Relaxed structures from a DFT study of these cases:
- a Si dangling bond (backed by three Si, a model of the Pb1 centre) with As in place of the Si near the interface of Si4O5N2 on Si(001)
- a Si dangling bond (backed by three Si, a model of the Pb1 centre) near the interface of Si4O5N2 on Si(001)

They can include metastable forms and reference structures, such as a clean host or a free molecule. Learned potentials proposed many of the starting structures, and made any amorphous part.

A periodic cell (AsH5N22O54Si153), relaxed in r2SCAN:
235
Lattice="11.5491 0 0 0 11.5491 0 -0.5436 -0.5228 28.8671" pbc="T T T"
O 10.884 7.297 0.152
O 0.399 11.347 0.301
O 3.309 11.335 0.321
Si 10.303 11.413 0.495
Si 9.293 3.84 0.558
O 5.053 6.028 0.593
Si 4.95 11.257 0.627
Si 2.194 3.581 0.663
Si 4.497 7.544 0.652
Si 5.184 3.283 0.821
As 2.156 7.589 0.769
Si 9.449 7.445 1.002
Si 1.851 11.342 1.117
Si 9.563 1.786 1.803
O 5.46 8.063 1.857
Si 5.453 5.243 2.025
Si 1.849 5.568 2.04
Si 9.556 9.573 1.956
Si 5.488 1.461 2.135
Si 1.839 1.828 2.232
Si 9.391 5.511 2.22
Si 1.858 9.372 2.336
Si 5.524 9.659 2.288
Si 7.588 1.715 3.258
Si 11.355 1.853 3.405
Si 7.391 5.598 3.396
Si 11.425 5.568 3.411
Si 7.615 9.637 3.377
Si 3.669 5.556 3.534
Si 11.369 9.43 3.479
Si 3.698 1.721 3.63
Si 3.687 9.558 3.743
Si 7.497 3.646 4.724
Si 7.5 7.598 4.696
Si 7.581 -0.079 4.806
Si 11.39 3.704 4.843
Si 11.362 7.495 4.808
Si 11.377 11.43 4.759
Si 3.707 3.674 4.925
Si 3.705 7.511 4.886
Si 3.635 11.444 5.048
Si 9.422 3.7 6.147
Si 9.41 7.526 6.128
Si 1.748 3.677 6.235
Si 5.653 3.662 6.218
Si 1.738 7.529 6.189
Si 5.649 7.55 6.187
Si 5.658 11.417 6.214
Si 9.485 11.426 6.171
Si 1.664 11.43 6.251
Si 9.462 1.784 7.549
Si 9.423 5.624 7.533
Si 1.709 9.471 7.534
Si 9.447 9.472 7.503
Si 1.723 1.776 7.611
Si 5.632 1.756 7.591
Si 1.747 5.622 7.577
Si 5.653 5.619 7.551
Si 5.622 9.477 7.551
Si 3.682 1.747 8.917
Si 7.547 1.75 8.934
Si 3.701 5.627 8.913
Si 7.539 5.625 8.946
Si 11.355 5.626 8.923
Si 3.651 9.491 8.868
Si 7.543 9.486 8.907
Si 11.357 9.48 8.901
Si 11.363 1.774 8.953
Si -0.175 -0.165 10.309
Si 3.662 -0.173 10.281
Si 7.53 -0.164 10.317
Si -0.175 3.691 10.291
Si 3.687 3.671 10.258
Si 7.527 3.674 10.269
Si -0.173 7.582 10.27
Si 3.662 7.592 10.251
Si 7.535 7.578 10.277
Si 9.438 3.64 11.617
Si 1.772 3.654 11.632
Si 5.601 3.68 11.624
Si 9.464 7.603 11.629
Si 5.585 7.656 11.607
Si 1.764 -0.174 11.684
Si 5.568 -0.163 11.659
Si 9.458 -0.159 11.683
Si 1.749 7.556 11.652
Si 9.481 5.61 12.842
Si 5.539 5.691 12.845
Si 5.564 1.755 13.015
Si 1.756 5.583 12.96
Si 1.746 1.752 13.058
Si 9.444 1.758 13.056
Si 1.803 9.459 13.078
Si 5.617 9.52 13.109
Si 9.45 9.491 13.076
Si 7.516 5.772 14.043
Si -0.214 5.435 14.249
Si 3.695 5.67 14.308
Si -0.184 1.707 14.442
Si 7.48 1.722 14.383
Si 3.674 1.809 14.436
Si -0.152 9.417 14.401
Si 3.713 9.457 14.527
Si 7.556 9.622 14.516
Si 7.327 3.856 15.287
Si -0.127 7.36 15.529
Si 7.528 7.546 15.592
Si 3.61 3.805 15.748
Si -0.186 -0.239 15.812
Si 3.734 -0.103 15.818
Si -0.265 3.611 15.838
Si 3.732 7.471 15.873
Si 7.619 -0.017 16.06
Si 9.065 3.855 16.752
Si 5.621 4.442 16.802
Si 9.485 7.08 16.778
Si 5.777 6.795 16.949
Si 1.682 6.876 16.93
Si 1.746 0.172 17.029
H 1.73 1.67 17.042
Si 1.701 4.369 17.069
Si 5.577 -0.045 17.316
N 9.282 5.425 17.416
Si 9.678 -0.043 17.481
O 8.3 2.756 17.783
O 1.365 7.84 18.232
O 5.357 10.106 18.214
O 6.038 3.95 18.35
N 5.647 1.339 18.437
N 9.768 7.629 18.418
O 10.238 1.114 18.538
O 6.276 6.971 18.509
O 9.469 10.23 18.465
Si 6.898 2.595 18.612
O 1.978 3.707 18.555
Si 9.693 6.002 18.952
Si 1.839 -0.058 19.365
Si 9.38 8.932 19.425
O 11.124 5.435 19.464
N 3.555 -0.108 19.621
O 3.408 8.661 19.568
Si 4.421 9.934 19.557
Si 1.799 8.369 19.691
Si 4.536 1.315 19.8
Si 7.128 7.058 19.889
Si 10.862 1.319 20.043
N 1.04 1.483 19.956
Si 1.917 3.034 20.035
N 7.792 8.66 20.016
O 7.401 2.316 20.116
N 8.476 5.919 20.128
N 1.177 9.985 20.056
N 3.479 2.52 20.577
O 1.347 7.097 20.683
O 7.554 -0.306 20.809
Si 0.435 5.696 20.822
O 10.364 9.02 20.768
O 5.405 9.7 20.818
O 10.598 -0.01 20.918
O 10.141 2.499 20.898
H 6.133 6.832 20.937
O 1.317 4.29 20.979
Si 7.01 9.74 21.072
Si 7.045 1.18 21.241
Si -0.109 10.188 21.185
N 5.364 1.154 21.353
Si 9.002 5.644 21.736
N 10.739 5.867 22.034
H 2.896 0.519 22.094
Si 3.875 1.609 22.08
O 8.613 4.153 22.228
Si 9.248 2.672 22.267
O 7.996 1.646 22.462
O 8.082 6.69 22.564
O 7.31 9.269 22.607
O 0.539 10.363 22.672
Si 7.216 7.817 23.324
O 5.626 7.436 23.375
O 10.173 2.456 23.565
O 3.942 2.049 23.65
H 1.272 4.768 23.741
Si 10.949 6.17 23.722
O 10.781 7.758 24.059
Si 1.004 10.888 24.163
H 7.053 4.387 24.338
N 0.854 5.485 24.32
O 2.511 -0.069 24.372
O 3.211 8.093 24.35
O 9.637 5.542 24.464
O 0.048 0.554 24.615
Si 4.692 7.517 24.696
Si 3.573 1.043 24.919
Si 10.489 1.674 24.939
N 7.822 7.754 24.926
N 0.867 9.487 25.132
N 7.093 4.957 25.171
Si 8.369 6.09 25.319
Si 10.891 8.762 25.336
O 4.908 0.279 25.428
O 4.584 6.03 25.376
O 9.777 9.926 25.419
O 9.208 0.935 25.605
Si 2.183 8.508 25.56
N 5.365 8.62 25.834
O 11.027 2.783 25.973
Si 1.338 5.564 25.979
Si 7.048 8.837 26.041
N 7.266 10.559 26.025
O 3.014 1.957 26.132
Si 5.716 5.148 26.17
O 1.803 7.089 26.249
Si 8.895 11.025 26.238
O 2.462 4.477 26.401
Si 5.928 -0.073 26.658
O 10.86 7.918 26.709
O 2.95 9.4 26.659
N 5.084 3.673 26.792
N 8.848 6.157 26.945
Si 3.388 3.29 27.014
N -0.016 5.262 27.005
Si 4.441 9.113 27.182
O 6.492 1.306 27.302
Si -0.405 3.621 27.343
O 6.267 6.036 27.428
Si 10.439 6.518 27.419
O 7.44 8.384 27.559
O 9.229 11.011 27.829
Si 6.067 2.757 27.927
N 5.099 10.546 27.886
Si 7.605 6.796 27.951
O 0.704 2.858 28.223
O 4.347 7.91 28.244
O 9.855 3.578 28.281
O 7.407 3.461 28.496
N 3.179 2.98 28.727

A periodic cell (AsH5N22O54Si153, charge +2), relaxed in r2SCAN:
235
Lattice="11.5491 0 0 0 11.5491 0 -0.5436 -0.5228 28.8671" pbc="T T T"
Si 5.626 7.43 0.024
O 11.07 7.345 0.166
O 0.438 11.332 0.264
O 3.357 11.251 0.357
Si 9.327 3.873 0.542
Si 10.348 11.445 0.488
Si 5.003 11.281 0.618
Si 2.168 3.561 0.674
Si 5.163 3.341 0.849
O 4.883 6.248 0.767
As 2.02 7.493 0.839
Si 9.644 7.526 1.075
O 6.467 8.226 1.138
Si 1.875 11.291 1.105
Si 9.594 1.807 1.788
Si 5.808 9.531 2.03
Si 9.655 9.636 2.016
Si 5.507 1.49 2.118
Si 5.388 5.291 2.086
Si 1.758 5.511 2.088
Si 1.854 1.779 2.218
Si 9.41 5.537 2.206
Si 1.802 9.298 2.312
Si 7.612 1.711 3.24
Si 11.376 1.824 3.404
Si 7.398 5.615 3.385
Si 7.696 9.62 3.414
Si 11.383 5.526 3.493
Si 3.871 9.268 3.465
Si 3.713 1.636 3.609
Si 3.622 5.486 3.581
Si 11.402 9.428 3.579
Si 7.501 3.639 4.703
Si 7.527 7.582 4.718
Si 7.611 -0.08 4.804
Si 3.711 11.229 4.849
Si 11.405 11.428 4.799
Si 3.686 3.575 4.93
Si 11.38 3.643 4.877
Si 3.704 7.431 4.892
Si 11.364 7.464 4.853
Si 5.655 3.632 6.197
Si 9.409 3.665 6.159
Si 1.746 7.489 6.209
Si 5.664 7.512 6.189
Si 9.417 7.495 6.167
Si 1.769 11.336 6.172
Si 5.663 11.344 6.156
Si 9.502 11.405 6.188
Si 1.747 3.619 6.251
Si 5.614 1.703 7.543
Si 5.653 5.578 7.548
Si 9.429 5.582 7.548
Si 1.725 9.434 7.534
Si 5.626 9.442 7.543
Si 9.45 9.449 7.515
Si 1.774 1.687 7.569
Si 9.459 1.751 7.561
Si 1.761 5.573 7.582
Si -0.153 1.712 8.917
Si 3.697 1.708 8.911
Si 7.53 1.698 8.912
Si 3.709 5.591 8.918
Si 7.539 5.585 8.946
Si 11.368 5.586 8.924
Si 11.369 9.449 8.898
Si 3.662 9.457 8.869
Si 7.544 9.451 8.909
Si -0.153 3.635 10.264
Si 3.695 3.634 10.254
Si 7.515 3.627 10.253
Si -0.166 7.547 10.264
Si 7.531 7.542 10.274
Si 3.668 7.558 10.251
Si -0.171 11.348 10.305
Si 3.667 11.344 10.281
Si 7.52 11.35 10.315
Si 1.778 3.618 11.626
Si 5.604 3.644 11.623
Si 9.447 3.59 11.583
Si 1.753 7.526 11.648
Si 5.587 7.624 11.607
Si 9.467 7.57 11.617
Si 1.767 -0.205 11.68
Si 5.568 -0.196 11.663
Si 9.458 -0.192 11.671
Si 9.481 5.567 12.813
Si 5.537 5.658 12.84
Si 5.563 1.726 13.015
Si 9.442 1.724 13.044
Si 1.754 5.552 12.951
Si 1.746 1.721 13.054
Si 1.803 9.43 13.074
Si 5.615 9.49 13.109
Si 9.446 9.459 13.065
Si 7.52 5.737 14.029
Si -0.22 5.403 14.234
Si 3.692 5.64 14.301
Si -0.187 1.679 14.433
Si 7.482 1.695 14.377
Si 3.673 1.783 14.434
Si -0.155 9.389 14.391
Si 3.711 9.431 14.523
Si 7.555 9.595 14.51
Si 7.323 3.83 15.281
Si -0.136 7.33 15.516
Si 7.525 7.515 15.577
Si 3.604 3.779 15.743
Si -0.189 -0.266 15.802
Si 3.732 -0.127 15.814
Si -0.273 3.586 15.826
Si 3.725 7.445 15.863
Si 7.615 -0.041 16.054
Si 9.058 3.834 16.751
Si 5.616 4.421 16.795
Si 9.477 7.057 16.772
Si 5.77 6.775 16.939
Si 1.674 6.853 16.92
Si 1.742 0.16 17.015
H 1.723 1.66 17.014
Si 1.692 4.351 17.056
Si 5.573 -0.063 17.316
N 9.27 5.404 17.417
Si 9.674 -0.059 17.469
O 8.293 2.735 17.78
O 1.355 7.813 18.223
O 5.346 10.092 18.217
O 6.033 3.935 18.343
N 5.643 1.323 18.435
N 9.748 7.616 18.412
O 10.235 1.106 18.515
O 1.956 3.705 18.549
O 6.262 6.963 18.501
O 9.46 10.221 18.46
Si 6.892 2.581 18.61
Si 9.672 5.991 18.951
Si 1.829 -0.062 19.351
Si 9.368 8.923 19.418
O 11.097 5.423 19.475
N 3.542 -0.115 19.623
O 3.391 8.652 19.566
Si 4.403 9.924 19.555
Si 1.782 8.359 19.677
Si 4.525 1.307 19.793
N 1.028 1.478 19.948
Si 7.109 7.059 19.88
Si 10.85 1.317 20.022
Si 1.902 3.031 20.026
N 7.779 8.657 20.016
N 1.159 9.979 20.03
O 7.393 2.312 20.117
N 8.454 5.923 20.133
N 3.469 2.524 20.561
O 1.322 7.095 20.682
O 7.537 -0.31 20.815
Si 0.421 5.69 20.82
O 10.35 9.016 20.764
O 5.386 9.69 20.82
O 10.575 -0.011 20.898
O 10.128 2.499 20.881
H 6.123 6.84 20.942
O 1.304 4.286 20.98
Si 6.991 9.738 21.062
Si 7.031 1.178 21.241
Si -0.123 10.193 21.155
N 5.35 1.157 21.354
Si 8.984 5.636 21.73
N 10.718 5.862 22.044
H 2.881 0.549 22.106
Si 3.863 1.635 22.065
Si 9.234 2.671 22.244
O 8.599 4.152 22.234
O 7.989 1.641 22.463
O 8.089 6.673 22.61
O 7.281 9.262 22.607
O 0.544 10.398 22.639
Si 7.212 7.815 23.314
O 5.629 7.396 23.409
O 3.929 2.1 23.638
O 10.16 2.484 23.551
H 1.284 4.835 23.711
Si 10.928 6.187 23.717
O 10.734 7.775 24.057
Si 1.004 10.928 24.118
N 0.85 5.527 24.31
O 3.214 8.115 24.341
O 2.505 -0.023 24.38
O 9.636 5.566 24.533
O 0.044 0.58 24.596
Si 4.699 7.591 24.706
H 7.195 4.225 24.808
Si 3.572 1.093 24.897
Si 10.508 1.715 24.917
N 7.806 7.801 24.941
N 0.851 9.516 25.077
Si 10.882 8.804 25.303
O 4.916 0.333 25.403
N 7.099 5.065 25.364
Si 8.397 6.189 25.36
O 9.765 9.962 25.416
Si 2.163 8.554 25.523
O 9.241 0.998 25.64
O 4.606 6.171 25.553
N 5.37 8.722 25.813
O -0.476 2.833 25.934
Si 1.353 5.612 25.954
Si 7.052 8.935 26.015
N 7.281 10.645 26.013
O 3.064 2.008 26.143
Si 8.918 -0.467 26.24
O 1.802 7.142 26.242
Si 5.69 5.223 26.269
O 2.482 4.531 26.389
Si 5.933 0.001 26.63
O 2.916 9.511 26.582
O 10.88 7.971 26.696
N 5.079 3.781 26.89
Si 3.371 3.34 27.034
N 0.008 5.295 26.994
N 8.874 6.261 27
Si 4.391 9.228 27.114
O 6.474 1.383 27.295
Si -0.393 3.648 27.314
Si 10.509 6.569 27.412
O 7.439 8.496 27.552
O 6.2 6.224 27.76
O 9.238 11.019 27.835
N 5.096 10.608 27.853
Si 6.067 2.801 27.985
Si 7.792 7 28.063
O 4.164 7.951 28.126
O 0.689 2.875 28.222
O 9.836 3.618 28.214
O 7.402 3.527 28.531
N 3.162 3.041 28.745

A periodic cell (AsH5N22O54Si153, charge +1, net moment 1 μB), relaxed in r2SCAN:
235
Lattice="11.5491 0 0 0 11.5491 0 -0.5436 -0.5228 28.8671" pbc="T T T"
Si 5.607 7.412 0.027
O 10.987 7.329 0.174
O 0.423 11.335 0.276
O 3.341 11.264 0.345
Si 10.335 11.438 0.501
Si 9.308 3.872 0.554
Si 4.984 11.269 0.623
Si 2.156 3.575 0.693
O 4.93 6.17 0.724
As 2.152 7.509 0.815
Si 5.151 3.317 0.86
Si 9.587 7.517 1.081
Si 1.865 11.286 1.118
O 6.412 8.207 1.164
Si 9.584 1.805 1.798
Si 5.766 9.526 2.046
Si 9.628 9.629 2.02
Si 5.496 1.47 2.13
Si 5.385 5.267 2.094
Si 1.768 5.541 2.07
Si 1.85 1.78 2.224
Si 9.387 5.533 2.22
Si 1.832 9.291 2.307
Si 7.602 1.707 3.249
Si 11.373 1.827 3.41
Si 7.381 5.604 3.398
Si 7.669 9.623 3.412
Si 11.388 5.533 3.465
Si 3.836 9.314 3.5
Si 11.413 9.428 3.544
Si 3.705 1.64 3.624
Si 3.6 5.488 3.567
Si 7.495 3.633 4.717
Si 7.518 7.582 4.72
Si 7.603 -0.083 4.813
Si 11.363 7.471 4.836
Si 11.405 11.42 4.789
Si 3.697 3.587 4.932
Si 11.38 3.659 4.869
Si 3.71 7.437 4.886
Si 3.723 11.245 4.885
Si 1.748 3.626 6.245
Si 5.651 3.629 6.211
Si 9.412 3.666 6.159
Si 1.747 7.493 6.196
Si 5.654 7.513 6.191
Si 9.419 7.498 6.155
Si 1.762 11.345 6.177
Si 5.665 11.364 6.183
Si 9.504 11.404 6.182
Si 9.428 5.589 7.545
Si 1.724 9.435 7.531
Si 5.63 9.443 7.548
Si 9.45 9.449 7.513
Si 1.768 1.694 7.57
Si 5.627 1.709 7.566
Si 9.461 1.752 7.56
Si 1.76 5.58 7.577
Si 5.658 5.582 7.553
Si -0.156 1.719 8.921
Si 3.695 1.714 8.913
Si 7.538 1.708 8.925
Si 3.709 5.596 8.917
Si 7.541 5.59 8.949
Si 11.367 5.591 8.922
Si 3.66 9.461 8.868
Si 7.545 9.455 8.911
Si 11.369 9.452 8.897
Si -0.154 3.642 10.268
Si 3.694 3.639 10.255
Si 7.524 3.635 10.262
Si 7.537 7.546 10.278
Si -0.165 7.551 10.265
Si 3.669 7.563 10.252
Si 3.667 11.347 10.281
Si -0.17 11.352 10.306
Si 7.526 11.353 10.319
Si 1.778 3.625 11.628
Si 9.449 3.6 11.594
Si 5.605 3.651 11.624
Si 5.588 7.63 11.609
Si 9.47 7.575 11.622
Si 1.767 -0.199 11.682
Si 5.568 -0.19 11.662
Si 9.46 -0.186 11.677
Si 1.753 7.53 11.65
Si 9.485 5.575 12.824
Si 5.54 5.663 12.844
Si 5.564 1.73 13.016
Si 9.444 1.731 13.049
Si 1.756 5.556 12.955
Si 1.747 1.727 13.056
Si 1.804 9.435 13.076
Si 5.617 9.495 13.11
Si 9.45 9.465 13.071
Si 7.522 5.744 14.033
Si -0.216 5.412 14.242
Si 3.693 5.646 14.305
Si -0.186 1.687 14.437
Si 7.481 1.702 14.379
Si 3.673 1.79 14.435
Si -0.153 9.396 14.397
Si 3.712 9.438 14.525
Si 7.557 9.6 14.513
Si 7.326 3.836 15.286
Si -0.133 7.339 15.524
Si 7.526 7.521 15.582
Si 3.605 3.785 15.748
Si -0.189 -0.258 15.807
Si 3.732 -0.121 15.816
Si -0.271 3.592 15.833
Si 3.726 7.452 15.867
Si 7.615 -0.035 16.057
Si 9.06 3.841 16.754
Si 5.616 4.427 16.798
Si 9.479 7.064 16.775
Si 5.77 6.78 16.941
Si 1.676 6.859 16.925
Si 1.742 0.166 17.02
H 1.728 1.665 17.028
Si 1.692 4.356 17.061
Si 5.572 -0.057 17.317
N 9.273 5.41 17.422
Si 9.672 -0.052 17.472
O 8.295 2.743 17.788
O 1.356 7.816 18.232
O 5.344 10.098 18.22
O 6.032 3.941 18.349
N 5.643 1.328 18.441
N 9.75 7.622 18.418
O 10.233 1.111 18.524
O 6.261 6.968 18.505
O 9.46 10.228 18.466
Si 6.892 2.587 18.613
O 1.957 3.712 18.557
Si 9.674 5.997 18.954
Si 1.827 -0.057 19.354
Si 9.368 8.929 19.422
O 11.097 5.429 19.483
N 3.54 -0.11 19.627
O 3.389 8.658 19.574
Si 4.402 9.93 19.557
Si 1.78 8.363 19.685
Si 4.524 1.312 19.797
Si 7.109 7.063 19.882
Si 10.848 1.321 20.029
N 1.026 1.483 19.954
Si 1.9 3.036 20.032
N 7.778 8.662 20.018
N 1.158 9.983 20.038
O 7.391 2.316 20.122
N 8.454 5.927 20.135
N 3.467 2.526 20.568
O 1.321 7.1 20.692
O 7.536 -0.306 20.818
Si 0.418 5.695 20.831
O 10.348 9.021 20.77
O 5.385 9.697 20.822
O 10.574 -0.007 20.904
O 10.127 2.501 20.89
H 6.122 6.844 20.942
O 1.301 4.29 20.988
Si 6.989 9.742 21.064
Si 7.029 1.182 21.245
Si -0.125 10.197 21.163
N 5.349 1.161 21.358
Si 8.98 5.64 21.734
H 2.883 0.543 22.106
Si 3.861 1.634 22.071
N 10.714 5.866 22.051
O 8.594 4.155 22.233
Si 9.231 2.675 22.253
O 7.986 1.644 22.467
O 8.077 6.679 22.602
O 7.274 9.265 22.608
O 0.539 10.398 22.647
Si 7.199 7.816 23.315
O 5.615 7.399 23.401
O 3.92 2.099 23.642
O 10.154 2.488 23.562
H 1.248 4.797 23.74
Si 10.918 6.182 23.73
O 10.73 7.769 24.076
Si 0.993 10.928 24.131
N 0.836 5.516 24.322
O 3.2 8.115 24.338
O 2.493 -0.02 24.383
O 9.613 5.559 24.521
O 0.033 0.582 24.6
Si 4.687 7.59 24.702
H 7.171 4.224 24.8
Si 3.561 1.095 24.907
Si 10.498 1.718 24.931
N 7.794 7.8 24.936
N 0.84 9.516 25.087
Si 10.872 8.799 25.325
O 4.905 0.334 25.406
N 7.077 5.065 25.355
Si 8.379 6.184 25.359
O 9.755 9.96 25.424
O 4.592 6.168 25.542
Si 2.153 8.552 25.527
O 9.23 0.995 25.643
N 5.36 8.726 25.798
O -0.488 2.832 25.948
Si 1.332 5.609 25.972
Si 7.041 8.936 26.011
N 7.27 10.647 26.011
O 3.049 2.013 26.145
O 1.787 7.139 26.237
Si 8.907 -0.469 26.251
Si 5.674 5.223 26.272
O 2.465 4.53 26.404
Si 5.922 -0.001 26.637
O 2.911 9.507 26.58
O 10.867 7.97 26.715
N 5.065 3.779 26.893
N -0.015 5.296 27.003
N 8.855 6.261 26.991
Si 3.357 3.339 27.051
Si 4.388 9.223 27.112
O 6.463 1.383 27.293
Si -0.407 3.649 27.332
Si 10.485 6.568 27.436
O 7.424 8.495 27.545
O 6.185 6.226 27.739
O 9.226 11.021 27.843
N 5.088 10.602 27.854
Si 6.052 2.799 27.993
Si 7.768 6.993 28.055
O 4.172 7.934 28.102
O 0.68 2.88 28.232
O 9.818 3.611 28.223
O 7.387 3.526 28.533
N 3.151 3.027 28.754

A periodic cell (AsH5N22O54Si153), relaxed in r2SCAN:
235
Lattice="11.5491 0 0 0 11.5491 0 -0.5436 -0.5228 28.8671" pbc="T T T"
Si 5.55 7.381 0.037
O 10.941 7.33 0.195
O 0.412 11.348 0.282
O 3.324 11.281 0.324
Si 10.326 11.437 0.511
Si 9.297 3.875 0.562
O 5.036 6.02 0.64
Si 4.961 11.24 0.621
Si 2.15 3.598 0.711
As 2.325 7.531 0.823
Si 5.139 3.266 0.869
Si 9.544 7.517 1.089
Si 1.857 11.28 1.126
O 6.329 8.164 1.198
Si 9.579 1.806 1.807
Si 1.802 5.606 2.029
Si 9.605 9.629 2.025
Si 5.484 1.426 2.142
Si 5.393 5.22 2.092
Si 5.695 9.5 2.057
Si 1.852 1.784 2.227
Si 9.384 5.533 2.229
Si 1.846 9.264 2.274
Si 7.594 1.699 3.253
Si 11.377 1.829 3.414
Si 11.416 5.54 3.428
Si 7.377 5.585 3.401
Si 7.632 9.621 3.395
Si 3.595 5.498 3.543
Si 3.789 9.352 3.523
Si 11.423 9.435 3.513
Si 3.7 1.641 3.643
Si 7.499 3.624 4.726
Si 7.509 7.578 4.709
Si 11.364 7.477 4.811
Si 11.406 11.414 4.781
Si 7.594 11.456 4.812
Si 3.716 3.606 4.927
Si 11.392 3.676 4.853
Si 3.702 7.446 4.868
Si 3.721 11.261 4.924
Si 9.421 7.5 6.136
Si 1.759 3.635 6.234
Si 5.656 3.626 6.222
Si 9.425 3.667 6.152
Si 1.744 7.499 6.185
Si 5.643 7.517 6.179
Si 1.752 11.357 6.188
Si 5.668 11.381 6.199
Si 9.505 11.402 6.173
Si 5.658 5.588 7.548
Si 9.429 5.593 7.534
Si 1.72 9.437 7.527
Si 5.63 9.445 7.544
Si 9.451 9.447 7.504
Si 1.764 1.708 7.57
Si 5.641 1.717 7.584
Si 9.466 1.752 7.553
Si 1.759 5.587 7.568
Si -0.156 1.726 8.922
Si 3.696 1.718 8.912
Si 7.551 1.716 8.934
Si 3.707 5.601 8.911
Si 7.543 5.596 8.943
Si 11.367 5.594 8.915
Si 3.659 9.464 8.863
Si 7.547 9.456 8.906
Si 11.367 9.454 8.894
Si 3.669 7.566 10.248
Si -0.157 3.648 10.268
Si 3.694 3.644 10.252
Si 7.53 3.644 10.264
Si 7.54 7.549 10.275
Si -0.165 7.554 10.261
Si 3.669 11.35 10.277
Si -0.168 11.355 10.303
Si 7.534 11.355 10.318
Si 1.778 3.629 11.626
Si 9.451 3.609 11.598
Si 5.607 3.657 11.622
Si 1.754 7.534 11.648
Si 5.59 7.633 11.605
Si 9.472 7.578 11.622
Si 1.77 -0.197 11.679
Si 5.572 -0.187 11.658
Si 9.465 -0.184 11.679
Si 9.488 5.581 12.828
Si 5.542 5.668 12.843
Si 5.567 1.734 13.013
Si 9.446 1.735 13.049
Si 1.758 5.56 12.954
Si 1.749 1.73 13.053
Si 1.806 9.438 13.074
Si 5.62 9.498 13.107
Si 9.455 9.468 13.072
Si 7.523 5.748 14.034
Si -0.212 5.417 14.244
Si 3.695 5.65 14.305
Si -0.183 1.69 14.436
Si 7.483 1.706 14.379
Si 3.676 1.793 14.432
Si -0.149 9.399 14.398
Si 3.715 9.44 14.523
Si 7.56 9.602 14.512
Si 7.329 3.839 15.288
Si -0.128 7.343 15.527
Si 7.53 7.524 15.584
Si 3.608 3.787 15.748
Si -0.188 -0.254 15.808
Si 3.734 -0.118 15.815
Si -0.268 3.595 15.834
Si 3.73 7.455 15.868
Si 7.617 -0.033 16.057
Si 9.064 3.844 16.755
Si 5.619 4.428 16.799
Si 9.483 7.067 16.777
Si 5.775 6.782 16.942
Si 1.681 6.86 16.927
Si 1.744 0.167 17.021
H 1.731 1.666 17.034
Si 1.696 4.357 17.062
Si 5.574 -0.055 17.315
N 9.28 5.413 17.424
Si 9.674 -0.05 17.473
O 8.298 2.747 17.79
O 1.36 7.815 18.236
O 5.346 10.1 18.22
N 5.644 1.329 18.441
O 6.034 3.942 18.351
N 9.756 7.624 18.42
O 10.234 1.113 18.527
O 6.268 6.968 18.506
O 9.464 10.23 18.469
Si 6.894 2.588 18.613
O 1.961 3.712 18.559
Si 9.68 5.999 18.957
Si 1.829 -0.057 19.355
Si 9.371 8.93 19.424
O 11.103 5.433 19.489
N 3.543 -0.109 19.627
O 3.392 8.659 19.576
Si 4.405 9.932 19.557
Si 1.783 8.363 19.689
Si 4.527 1.313 19.798
Si 7.115 7.061 19.884
Si 10.85 1.321 20.032
N 1.028 1.483 19.956
Si 1.903 3.037 20.035
N 7.781 8.662 20.019
N 1.161 9.984 20.04
O 7.395 2.314 20.121
N 8.461 5.926 20.135
N 3.469 2.526 20.569
O 1.326 7.101 20.697
O 7.539 -0.307 20.82
Si 0.42 5.696 20.841
O 10.352 9.022 20.772
O 5.388 9.698 20.821
O 10.576 -0.008 20.904
O 10.131 2.5 20.896
H 6.123 6.841 20.939
O 1.304 4.29 20.99
Si 6.992 9.74 21.068
Si 7.033 1.182 21.246
Si -0.121 10.197 21.169
N 5.352 1.162 21.357
Si 8.985 5.643 21.739
H 2.89 0.537 22.104
Si 3.863 1.631 22.075
N 10.718 5.867 22.059
O 8.595 4.155 22.229
Si 9.235 2.677 22.261
O 7.989 1.645 22.467
O 8.076 6.686 22.588
O 7.274 9.264 22.609
O 0.544 10.403 22.648
Si 7.198 7.814 23.319
O 5.616 7.392 23.389
O 3.92 2.098 23.64
O 10.154 2.492 23.569
Si 10.917 6.176 23.745
H 1.211 4.749 23.775
O 10.737 7.762 24.094
Si 0.993 10.929 24.139
N 0.831 5.502 24.334
O 3.199 8.109 24.327
O 2.493 -0.014 24.38
O 9.599 5.555 24.511
O 0.032 0.586 24.597
Si 4.687 7.582 24.694
H 7.163 4.226 24.803
Si 3.56 1.098 24.914
Si 10.499 1.721 24.942
N 7.798 7.799 24.932
N 0.84 9.516 25.087
Si 10.874 8.797 25.343
O 4.905 0.338 25.407
N 7.073 5.065 25.36
Si 8.377 6.18 25.371
O 9.759 9.962 25.429
O 4.59 6.161 25.528
Si 2.155 8.548 25.521
O 9.23 0.994 25.643
N 5.364 8.736 25.768
O -0.483 2.833 25.956
Si 1.322 5.606 25.992
Si 7.042 8.936 26.006
N 7.271 10.648 26.006
O 3.04 2.02 26.14
O 1.779 7.139 26.223
Si 8.906 -0.469 26.259
Si 5.672 5.228 26.288
O 2.457 4.53 26.423
Si 5.922 -0.002 26.641
O 2.921 9.51 26.561
O 10.866 7.978 26.734
N 5.06 3.775 26.895
N -0.034 5.3 27.007
N 8.853 6.27 26.995
Si 3.353 3.336 27.067
Si 4.397 9.218 27.094
O 6.468 1.384 27.287
Si -0.416 3.654 27.345
Si 10.483 6.579 27.469
O 7.416 8.498 27.539
O 6.175 6.234 27.715
N 5.086 10.595 27.849
O 9.219 11.026 27.848
Si 6.041 2.792 28.002
O 4.191 7.909 28.042
Si 7.744 6.989 28.052
O 0.672 2.892 28.247
O 9.796 3.594 28.213
O 7.37 3.526 28.547
N 3.144 2.999 28.76
